With GGA-PBEsol, we obtain for ordered Cd₀.₇₅Zn₀.₂₅Se (Amm2, No. 38) ([010]–[100] shear strain: +1.2%) an E(ε) − E(0) of 0.124 meV atom⁻¹ and a shear stress component of 0.124 GPa.
Calculations on ordered Si₀.₅Ge₀.₅ (P4̄m2, No. 115) (+2% [100] uniaxial strain) with r²SCAN yield an E(ε) − E(0) of 3.953 meV atom⁻¹ and a stress along the uniaxial loading direction (positive for tension) of 3.113 GPa.